Formula & System & Functional & Remark & Energy of the uncleaved crystal above the bulk monoclinic phase (space group P21/c) [meV per cation] \\
\hline
a free-standing (110) film of 6 cation layers cut from tetragonal (P42/nmc) ZrO2 & indexed on a 3.6 × 3.6 × 5.2 Å cell, with 1 NH3 taken up on each face per 26 Å² cell & LDA on r2SCAN+rVV10 geometries & not checked against measurements & 54.7 \\
isolated slab with 4 metal-atom layers built from bulk ferroelectric Pca21 Hf$_{0.5}$Zr$_{0.5}$O$_{2}$ in the (100) orientation & bare slab with optimized in-plane lattice, c as the polar axis, Hf planes alternating with Zr planes, areas and positive/negative faces defined as cut & PBEsol on r2SCAN+rVV10 geometries & not checked against measurements & 55.2 \\
isolated slab with 4 metal-atom layers built from bulk ferroelectric Pca21 HfO$_{2}$ in the (001) orientation & polar c axis, 2 O replaced by 2 F apiece on each surface per 26 Å² cell, faces labeled by the as-cut polarization & PBEsol on r2SCAN+rVV10 geometries & not checked against measurements & 60.0 \\